DFT results

Cu on the Al site at the (112)[1-10] symmetric tilt grain boundary of θ-CuAl2, GB solute coverage = 1.21 atoms nm⁻² by DFT-r2SCAN (remark: not checked against measurements; may include another fault beside the boundary; a lower structure may exist) → segregation energy at the most favourable site relative to the corresponding bulk CuAl2 site, negative if bound -0.73 eV